Simulation summary

compound  symmetry  functional  result
orthorhombic TaNb₄B₆  No. 65  r²SCAN  C11 570 GPa; C12 131 GPa; C13 171 GPa; C22 565 GPa; C23 160 GPa; C33 500 GPa
rhombohedral Pd₄Ga₃Ge  No. 146  r²SCAN  C15 -1.0 GPa
LaScNi2Ge2  P-3m1  r²SCAN  C11 224 GPa; C12 77.2 GPa; C13 57.1 GPa; C33 173 GPa; C44 55.6 GPa; C14 14.3 GPa
monoclinic C₆H₂₀I₄N₂O₂Pb  No. 14  r2SCAN+rVV10  C46 1.5 GPa
trigonal FeCrIrO₆  No. 163  r2SCAN+U  C11 311 GPa; C12 148 GPa; C13 141 GPa; C33 238 GPa; C44 107 GPa; C15 -24.5 GPa
La2Pd2O5  P42/m  r²SCAN  C16 21.2 GPa
Zr5MnFe4  P4/mmm  r²SCAN  C11 215 GPa; C12 57.5 GPa; C13 72.2 GPa; C33 158 GPa; C44 37.3 GPa; C66 35.6 GPa
monoclinic Cu₄FeGe₂S₇  No. 5  r²SCAN  C11 130 GPa; C12 67.4 GPa; C13 49.3 GPa; C22 112 GPa; C23 70.1 GPa; C33 127 GPa
monoclinic YFe₂O₄  No. 12  r2SCAN+U  C44 78.2 GPa; C55 74.8 GPa; C66 56.2 GPa; C15 8.0 GPa; C25 -5.6 GPa; C35 -6.3 GPa
orthorhombic Ag₂SnTeS₂  No. 36  r2SCAN+rVV10  C44 10.0 GPa; C55 9.8 GPa; C66 9.7 GPa
triclinic C₈H₈N₁₈O₈  No. 2  r2SCAN+rVV10  C24 5.2 GPa; C25 -2.0 GPa; C26 -6.1 GPa; C34 9.6 GPa; C35 3.8 GPa; C36 5.3 GPa
PdAu2  C2/m  r²SCAN  C11 223 GPa; C12 154 GPa; C13 129 GPa; C22 197 GPa; C23 137 GPa; C33 224 GPa
Zr3V4Fe2  P-1  r²SCAN  C44 49.3 GPa; C55 45.9 GPa; C66 36.3 GPa; C14 -6.2 GPa; C15 10.6 GPa; C16 -12.3 GPa
trigonal YHf₂P₃  No. 164  r²SCAN  C11 230 GPa; C12 61.7 GPa; C13 93.4 GPa; C33 203 GPa; C44 108 GPa; C14 38.3 GPa
orthorhombic lanthanum gallate  -  r²SCAN  C11 289 GPa; C12 108 GPa; C13 113 GPa; C22 270 GPa; C23 148 GPa; C33 334 GPa
tetragonal La₂GeSe  No. 123  r2SCAN+rVV10  C11 108 GPa; C12 66.6 GPa; C13 20.8 GPa; C33 169 GPa; C44 28.2 GPa; C66 64.6 GPa
triclinic NbS₂Br₂  No. 2  r2SCAN+rVV10  C44 6.3 GPa; C55 6.7 GPa; C66 27.6 GPa; C14 -0.5 GPa; C15 1.4 GPa; C16 -4.5 GPa
Au8In2Al  Immm  r²SCAN  C44 26.8 GPa; C55 25.6 GPa; C66 32.8 GPa
Ti2Pd3Cu  P4mm  r²SCAN  C11 209 GPa; C12 175 GPa; C13 132 GPa; C33 278 GPa; C44 75.0 GPa; C66 111 GPa
orthorhombic Ba₆Ag₂Zn  No. 69  r2SCAN+rVV10  C44 7.3 GPa; C55 13.5 GPa; C66 7.2 GPa
orthorhombic Ti₃AuC  No. 63  r²SCAN  C44 95.9 GPa; C55 88.9 GPa; C66 66.3 GPa
tetragonal Sr₂Pd₃AgAs₄  No. 115  r²SCAN  C11 130 GPa; C12 57.2 GPa; C13 74.6 GPa; C33 136 GPa; C44 39.3 GPa; C66 23.6 GPa
monoclinic Zr₂Pd₃Cu₂  No. 12  r²SCAN  C11 258 GPa; C12 123 GPa; C13 109 GPa; C22 206 GPa; C23 156 GPa; C33 191 GPa
monoclinic Cu₂InIrO₆  No. 15  r²SCAN  C46 3.6 GPa